Simulation summary

bare monoclinic HfO2(-111), F atom (in CF; bonded to C) of reacted CF2 (split into CF (on Hf and O) and F (on Hf)), coverage 0.76 per nm²
functional: r2SCAN ΔSCF on r2SCAN+rVV10 geometries
remark: not checked against measurements; other products may be lower
F 1s XPS chemical shift referenced to the F atom bonded to C in the free CF2 molecule: -3.29 eV
F 1s binding-energy shift excluding final-state relaxation, relative to F bound to C in gaseous CF2: -1.28 eV
F 1s BE shift due to final-state effects, referenced to F bound to C in CF2 vapor: -2.01 eV

clean Rh(111) surface, F atom (bonded to C; one of 6 alike) of intact adsorbed hexafluoroacetylacetone (enol), coverage = 1.01/nm2
functional: PBEsol ΔSCF on r2SCAN+rVV10 geometries
remark: not checked against measurements
core-level F 1s binding-energy shift (relative to F bonded to C in gaseous Hhfac, a mean over 6 such atoms, after adding the adsorbate-free surface's work function): -2.29 eV

bare Ir(111), F atom (in F5W; bonded to W, and to Ir of the surface; one of 2 alike) of the adsorbed product of the step WF6 → WF5* + F*, coverage 0.98 per nm²
functional: PBEsol ΔSCF on r2SCAN+rVV10 geometries
remark: not checked against measurements; the product may have lower forms
F 1s binding energy shift relative to F bonded to W in gas-phase WF6 (work function of the adsorbate-free surface added): -3.70 eV

bare β-Ga2O3 (010) surface, F atom (in F3Si; bonded to Si; one of 2 alike) of reacted SiF4 (split into F3Si (on Ga and O) and F (on Ga)), coverage = 0.73/nm2
functional: PBEsol ΔSCF on r2SCAN+rVV10 geometries
remark: not checked against measurements; the surface is metastable, as it has a lower form; other products may be lower
F 1s XPS chemical shift referenced to the F atom bonded to Si in the free SiF4 molecule: -1.28 eV